DFT results

When a C atom (bonded to 3 H and Si; one of 3 alike) of intact adsorbed SiHMe3 on amorphous HfO2 with a surface fluorine density of 6.7 nm⁻² (adsorbate coverage of 0.84 per nm²) is calculated with PBEsol ΔSCF on r2SCAN+rVV10 geometries (remark: its lab check passed, but had no case like this; one small patch, and a learned potential made the glass; the surface is metastable, as it has a lower form), the EB(C 1s) (adsorbate-free surface E_vac = 0, calibrated to one experimental line) is 289.86 eV.

We ran PBEsol ΔSCF on r2SCAN+rVV10 geometries on a C atom (in a molecule with no bond to the surface; bonded to 3 H and N) of intact adsorbed MeNH2 on (101) surface of α-cristobalite SiO2 with a single-silanol density of 4.9 nm⁻² (adsorbate coverage of 0.61 per nm²) (remark: its lab check passed, but had no case like this) and found that its EB(C 1s) (adsorbate-free surface E_vac = 0, calibrated to one experimental line) is 291.52 eV.

We ran PBEsol ΔSCF on r2SCAN+rVV10 geometries on a C atom (bonded to 3 H and Ga; one of 2 alike) of intact adsorbed GaMe3 on bare monoclinic ZrO2(-111) (coverage 0.75 per nm²) (remark: its lab check passed, but had no case like this) and found that its EB(C 1s) (adsorbate-free surface E_vac = 0, calibrated to one experimental line) is 288.62 eV.

We ran PBEsol ΔSCF on r2SCAN+rVV10 geometries on a C atom (bonded to 3 H and C; one of 6 alike) of intact adsorbed Mo(NtBu)2(NMe2)2 on bare Mo(110) slab (adsorbate coverage of 0.65 per nm²) (remark: its lab check passed, but had no case like this; at best metastable, as a reacted form is lower) and found that its C 1s BE (vs. EF, one-point calibration to experiment) is 284.64 eV.

We ran HSE06 ΔSCF on r2SCAN+rVV10 geometries on a C atom (bonded to 3 H and C; C-C 1.51 Å) of intact adsorbed GaEt3 on clean β-Si3N4(0001) surface (adsorbate coverage of 0.67 per nm²) (remark: its lab check passed, but had no case like this; the surface is metastable, as it has a lower form; partly dissociated, with a bond stretched by over 18%; at best metastable, as a reacted form is lower) and found that its EB(C 1s) (adsorbate-free surface E_vac = 0, calibrated to one experimental line) is 291.30 eV.

When a C atom (bonded to 3 H and N; C-N 1.49 Å; one of 2 alike) of intact adsorbed Ta(NMe2)5 on bare, unpassivated (0001) surface of the α polymorph of Al2O3 (adsorbate coverage of 0.73 per nm²) is calculated with HSE06 ΔSCF on r2SCAN+rVV10 geometries (remark: its lab check passed, but had no case like this; partly dissociated, with a bond stretched by over 18%; at best metastable, as a reacted form is lower), the EB(C 1s) (adsorbate-free surface E_vac = 0, calibrated to one experimental line) is 290.40 eV.